- bixbyite In2O3 (space group Ia-3, #206), complex formed by a substitutional Mo impurity at the In site and a native O interstitial, charge 0, spin 1/2, on the In site with 6 O at a mean 2.19 Å, about C1 symmetry, nucleus: In with 6 O at 2.12 to 2.22 Å, 3.66 Å from the atom with the most spin: DFT-HSE06 (remark: rough, as it's sensitive to the k-mesh; the isotropic part lacks core polarization) ¹¹⁵In isotropic hyperfine constant 39.9 MHz, b(¹¹⁵In) (A∥ = a + 2b) 2.11 MHz
- zinc-blende InP (space group F-43m, #216), complex formed by a substitutional Se impurity at the P site and a P vacancy, charge +1, spin 1/2, about C1 symmetry, nucleus: In with 3 P at 2.55 to 2.60 Å and 1 In at 3.14 Å, with the most spin: DFT-HSE06 (remark: this charge is never the stable one; the isotropic part lacks core polarization) ¹¹⁵In isotropic hyperfine constant 1494 MHz, b(¹¹⁵In) (A∥ = a + 2b) 73.0 MHz